Computed values

Compound; Space group; System; Theory; Remark; Result
orthorhombic yttrium platinum boride (YPt2B2); Fddd; -; v2-sregTM; -; electronic DOS in a window of about ±0.2 eV centered on the Fermi energy 0.408 states/eV per atom
V5CuFe4; P4/mmm; -; r2SCAN; doubtful: it relaxed to a cell whose proportions differ from the given one's by over 8%; "electronic DOS in a window of about ±0.2 eV centered on the Fermi energy 0.764 states/eV per atom; maximum site-projected spin moment 2.566 Bohr magnetons"
hexagonal close-packed palladium; -; -; WC; -; "electronic DOS in a window of about ±0.2 eV centered on the Fermi energy 2.380 states/eV per atom; average electron speed at the Fermi level 2.497 10⁵ m/s; energy relative to bcc -16.10 meV atom⁻¹"
cubic CmSe2; Fm-3m; -; PBEsol; -; "electronic DOS in a window of about ±0.2 eV centered on the Fermi energy 0.686 states/eV per atom; average electron speed at the Fermi level 3.851 10⁵ m/s; DOS spin polarization near EF 12.39 %; maximum site-projected spin moment 6.439 Bohr magnetons"
orthorhombic Nb-Mo-Ag-Al compound NbMoAgAl5; Pmm2; -; AM05; -; electronic DOS in a window of about ±0.2 eV centered on the Fermi energy 0.340 states/eV per atom
tetragonal Ru-Co compound Ru3Co2; I4/mmm; -2.4% uniaxial deformation along [001]; PBEsol; -; "electronic DOS in a window of about ±0.2 eV centered on the Fermi energy 1.327 states/eV per atom; DOS spin polarization near EF -7.97 %; maximum site-projected spin moment 1.212 Bohr magnetons; magneto-crystalline anisotropy energy per atom (positive values indicate an easy axis) -0.062 meV atom⁻¹; magnetocrystalline anisotropy constant K (K > 0 for an easy axis) -0.822 MJ/m³; orbital moment m_orb of the most strongly magnetic element 0.048 Bohr magnetons"
orthorhombic Sn6SiGe3; Imm2; P = 2 GPa; LDA; -; electronic DOS in a window of about ±0.2 eV centered on the Fermi energy 0.104 states/eV per atom
β1-Cu3Al; Fm-3m; (110)-plane biaxial strain: +0.75%; r2SCAN+D3(BJ); -; "electronic DOS in a window of about ±0.2 eV centered on the Fermi energy 0.256 states/eV per atom; average electron speed at the Fermi level 12.26 10⁵ m/s"
cubic Fe-Mn-Pd compound Fe2MnPd; Fm-3m; P = 15 GPa; PBEsol+SOC; -; "electronic DOS in a window of about ±0.2 eV centered on the Fermi energy 1.714 states/eV per atom; maximum site-projected spin moment 2.416 Bohr magnetons; magnitude of the largest atomic orbital magnetic moment 0.051 Bohr magnetons"
orthorhombic nickel monosilicide (NiSi); Pmmn; [001]–[010] shear strain: +3.38%; N12-SX; -; "electronic DOS in a window of about ±0.2 eV centered on the Fermi energy 0.184 states/eV per atom; average electron speed at the Fermi level 7.977 10⁵ m/s"
Nb3SnC; Cmcm; -; PBEsol; -; electronic DOS in a window of about ±0.2 eV centered on the Fermi energy 0.640 states/eV per atom
Ni2AgCu2In; P3m1; -; LDA; -; electronic DOS in a window of about ±0.2 eV centered on the Fermi energy 0.479 states/eV per atom
tetragonal Y-Rh-Pt compound Y4Rh3Pt; P4/mmm; (110)-plane biaxial strain: +3%; rMS-RPBEl; -; electronic DOS in a window of about ±0.2 eV centered on the Fermi energy 0.518 states/eV per atom
tetragonal strontium iridium phosphide (SrIr2P2); I4/mmm; -; r2SCAN; -; electronic DOS in a window of about ±0.2 eV centered on the Fermi energy 0.376 states/eV per atom
trigonal In3BN2P2; P3m1; -3.6% (0001) biaxial strain, out-of-plane dimension fixed; TPSS; -; electronic DOS in a window of about ±0.2 eV centered on the Fermi energy 0.115 states/eV per atom
orthorhombic magnesium hafnium nitride (MgHf4N5); Immm; -; HSE06; -; electronic DOS in a window of about ±0.2 eV centered on the Fermi energy 0.178 states/eV per atom
tetragonal Ti-Nb-Co-Al compound Ti3NbCoAl5; P4mm; -3% uniaxial deformation along [001]; LDA; -; electronic DOS in a window of about ±0.2 eV centered on the Fermi energy 0.784 states/eV per atom
Ta3NbW2Ag2; Pmm2; at 3 GPa; PBEsol; -; electronic DOS in a window of about ±0.2 eV centered on the Fermi energy 0.821 states/eV per atom
tetragonal lanthanum vanadium manganese phosphide (LaVMnP2); I-4m2; using the SrVMnP2 cell parameters; r2SCAN; doubtful; "electronic DOS in a window of about ±0.2 eV centered on the Fermi energy 0.475 states/eV per atom; DOS spin polarization near EF -44.77 %; maximum site-projected spin moment 3.551 Bohr magnetons; orbital moment m_orb of the most strongly magnetic element 0.017 Bohr magnetons"
tetragonal scandium zinc antimonide (Sc2ZnSb4); P-4m2; (001)-plane biaxial strain: +1.6%; LAK; doubtful: the k-mesh, or the interpolation on it, may be too coarse; electronic DOS in a window of about ±0.2 eV centered on the Fermi energy 0.318 states/eV per atom
tetragonal La-Co-Al compound LaCoAl6; P4/mmm; using the LaCoGa6 cell parameters; vdW-DF-cx; -; electronic DOS in a window of about ±0.2 eV centered on the Fermi energy 0.410 states/eV per atom
dhcp aluminium; -; -; SCAN; -; "electronic DOS in a window of about ±0.2 eV centered on the Fermi energy 0.384 states/eV per atom; average electron speed at the Fermi level 13.38 10⁵ m/s"
rhombohedral Sc-Ni-Cu compound Sc2Ni3Cu3; R32; -; PBEsol; -; electronic DOS in a window of about ±0.2 eV centered on the Fermi energy 0.590 states/eV per atom
trigonal Zr-Pd-Mn-Al compound Zr2PdMn3Al2; P3m1; (10-10)-plane biaxial strain: -0.8%; HSE06; -; "electronic DOS in a window of about ±0.2 eV centered on the Fermi energy 0.272 states/eV per atom; DOS spin polarization near EF -6.70 %; maximum site-projected spin moment 4.064 Bohr magnetons"